Simulation summary

According to HSE06, CaRhAsO6 in P-31c, #163 has a sizes of the largest moments within atomic spheres (Rh) of 0.95 μB and a sizes of the largest moments within atomic spheres (O) of 0.12 μB.

At the r²SCAN+rVV10 level, the rubidium selenide Rb2Se3 in Cmc2_1, #36 shows an elastic constant (C11) of 33.5 GPa, an elastic constant (C12) of 14.6 GPa, an elastic constant (C13) of 9.7 GPa, an elastic constant (C22) of 28.3 GPa, an elastic constant (C23) of 11.0 GPa and an elastic constant (C33) of 26.9 GPa.

At the r2SCAN level, Y3Rh8Sb4 in Fm-3m shows a nearest neighbours (Rh–Sb) of 2.64 Å and a nearest neighbours (Y–Sb) of 2.93 Å.

According to r²SCAN+rVV10, the lithium barium neptunium selenide LiBaNpSe3 in Cmcm, #63 has a mean Bader charge (Li) of 0.87 e, a mean Bader charge (Ba) of 1.47 e, a mean Bader charge (Np) of 1.77 e and a mean Bader charge (Se) of -1.37 e.

According to r2SCAN, the scandium cobalt nickel boride ScCoNiB2 in I-4m2, #119 has a reflectance (450 nm) of 51 %, a reflectance (550 nm) of 54 %, a reflectance (633 nm) of 62 % and a reflectance (650 nm) of 63 %.

At the HSE06 level, ErSF in P4/nmm, #129 (remark: 4f levels left out) shows a calculated band gap of 2.24 eV.

According to r2SCAN, CaAg2Si2 in P4/nmm has a mean Bader basin volume (Ca) of 14.1 Å³, a mean Bader basin volume (Ag) of 21.3 Å³ and a mean Bader basin volume (Si) of 19.9 Å³.

At the r2SCAN level, intermetallic Zr2NbRu3 in Cmmm, #65 shows an absorption of a small sphere in water (400 to 700 nm) of 8.9 μm²/μm³ and an absorption of a small sphere in water (700 to 1350 nm) of 4.8 μm²/μm³.

At the r²SCAN+rVV10 level, Ra3Sc2S6 in I4/mmm shows a formation energy of -2.30 eV per atom.

According to r²SCAN + spin-orbit coupling, the thallium indium tin chloride TlInSnCl6 in P312, #149 has a valence spin splitting of 0.00 meV and a conduction spin splitting of 190 meV.

According to r²SCAN+rVV10, the barium lanthanum aluminum phosphide Ba2LaAl2P4 in C2/m, #12 has a colour CIELAB (L*) of 61, a colour CIELAB (a*) of 1, a colour CIELAB (b*) of -3 and a colour CIELAB (C*) of 3.

At the r²SCAN+rVV10 level, the barium copper silicide Ba2CuSi in R3m, #160 shows a mean Bader charge (Ba) of 0.80 e, a mean Bader charge (Cu) of -0.48 e and a mean Bader charge (Si) of -1.13 e.

According to r²SCAN+rVV10 shifted to the HSE06 gap, C2H6AlCl3Te in Pbcm, #57 has a refractive index at long wavelengths of 1.74, an electronic permittivity of 3.04, a refractive index at 589 nm of 1.78, a birefringence at long wavelengths of 0.036, a birefringence at 589 nm of 0.035 and a Abbe number of 35.

According to r2SCAN, Eu2YbSbO6 in P21/c has a volume of 13.8 Å³ per atom.

According to r2SCAN, the lithium silver selenide LiAgSe in Pmn2_1, #31 has an electron density of states mass of 0.24 m_e, an effective density of conduction states at 300 K of 2.9e+18 per cm³, a distance to the next conduction band of 1.18 eV, a hole mass of 0.36 m_e, a hole density of states mass of 0.56 m_e and an effective density of valence states at 300 K of 1e+19 per cm³.

At the r2SCAN level, intermetallic BaPtZnSn2 in P4/nmm, #129 shows a states at the Fermi level per eV per atom of its element (Ba 5d) of 0.37, a states at the Fermi level per eV per atom of its element (Pt 5d) of 0.25, a states at the Fermi level per eV per atom of its element (Zn 3d) of 0.008, a states at the Fermi level per eV per atom of its element (Sn 5s) of 0.047 and a states at the Fermi level per eV per atom of its element (Sn 5p) of 0.44.

At the r2SCAN level, ordered Sc3AsTe0.5Se1.5 in C2/m, #12 shows a reflectance (450 nm) of 28 %, a reflectance (550 nm) of 23 %, a reflectance (633 nm) of 19 % and a reflectance (650 nm) of 19 %.

At the r2SCAN level, intermetallic ScHfZnIn in P4mm, #99 shows a mean Bader charge (Sc) of 1.33 e, a mean Bader charge (Hf) of 0.93 e, a mean Bader charge (Zn) of -1.22 e and a mean Bader charge (In) of -1.04 e.

According to r²SCAN+rVV10, the potassium silver plutonium selenide K4AgPu3Se8 in R-3m, #166 has a states at Fermi level with spin-orbit coupling of 0.74 per eV per atom.

At the r2SCAN level, the calcium gold silicide CaAuSi in P-6m2, #187 shows a nearest neighbours (Au–Si) of 2.45 Å and a nearest neighbours (Ca–Au) of 3.23 Å.

According to r²SCAN + spin-orbit coupling, ordered Cs0.875Na0.125Si in Pa-3, #205 has a valence spin splitting of 0.00 meV, a valence spin splitting coefficient α of 0.00 eV Å, a conduction spin splitting of 0.00 meV and a conduction spin splitting coefficient α of 0.00 eV Å.

According to r2SCAN, BaPdSnGe2 in I4mm has a plasma frequency of 5.13 eV, a rms Fermi velocity of 8.37 ×10⁵ m/s, a resistivity times mean free path of 16.4 ×10⁻¹⁶ Ω m², a lowest plasma frequency of 4.09 eV, a highest plasma frequency of 5.58 eV and a resistivity times mean free path along best axis of 14.5 ×10⁻¹⁶ Ω m².

According to r2SCAN, intermetallic MgAu7 in I4/mmm, #139 has a volume of 17.4 Å³ per atom.

At the r2SCAN level, intermetallic Sc4RhPt3 in P4/mmm, #123 shows a mean interband ε2 from 800 to 2500 nm of 12.

At the r2SCAN level, the cerium americium nitride CeAm2N3 in Immm, #71 shows an interband ε2 (0.5 eV) of 31, an interband ε2 (0.75 eV) of 21, an interband ε2 (1 eV) of 21, an interband ε2 (1.25 eV) of 12, an interband ε2 (1.5 eV) of 7.8 and an interband ε2 (2 eV) of 4.8.

According to r²SCAN+rVV10, CsSnBr3 in P4/mbm has an energy above hull of 1 meV/atom, a cohesive energy of 3.09 eV/atom, a density of 4.29 g/cm³ and a formation energy with spin-orbit coupling of -1.347 eV/atom.

At the r²SCAN+rVV10 level, PaHIBr in R3m, #160 shows a plasma frequency of 0.30 eV, a rms Fermi velocity of 1.29 ×10⁵ m/s, a resistivity times mean free path of 759 ×10⁻¹⁶ Ω m², a lowest plasma frequency of 0.02 eV, a highest plasma frequency of 0.37 eV and a resistivity times mean free path along best axis of 507 ×10⁻¹⁶ Ω m².

According to r²SCAN+rVV10, Ag2HgGeTe3Se in Cm, #8 has an electron density of states mass of 0.14 m_e, an effective density of conduction states at 300 K of 1.4e+18 per cm³, a distance to the next conduction band of 1.09 eV, a hole mass of 0.36 m_e, a hole density of states mass of 0.58 m_e and an effective density of valence states at 300 K of 1.1e+19 per cm³.

According to r2SCAN, intermetallic ErNiAl2 in Cmcm, #63 has a states at the Fermi level per eV per atom of its element (Er 5d) of 0.60, a states at the Fermi level per eV per atom of its element (Ni 3d) of 0.25 and a states at the Fermi level per eV per atom of its element (Al 3p) of 0.26.

At the r2SCAN level, intermetallic Mn2FeIr in I4/mmm, #139 shows a net magnetic moment of 0.00 μB per atom.

According to r2SCAN, Y2Si3O3N4 melilite has a distance to the next valence band of 0.39 eV.

According to r2SCAN, Sc2ZrRu3 in P-3m1 has a mean Bader basin volume (Sc) of 10.0 Å³, a mean Bader basin volume (Zr) of 13.1 Å³ and a mean Bader basin volume (Ru) of 22.2 Å³.